PdPtCd2 [P4/mmm] by DFT (PBEsol) => electrical resistivity of a square nanowire 8 nm wide at 300 K 14.2 μΩ cm
Rb$_{2}$Zn$_{2}$TeS$_{4}$ [C2/m] by HSE06, on the structure from r2SCAN+rVV10, of the electrons alone, at long wavelengths => n$_{HSE06}$ 2.258, HSE06-calculated refractive-index anisotropy Δn 0.678
NaAsS$_{2}$ [Pm] by r2SCAN+rVV10 => net spin moment 0.00 μ_B/atom
Yb$_{2}$ScTaO$_{6}$ [P2$_{1}$/c] by r2SCAN meta-GGA => average volume per atom 12.2 A^3/atom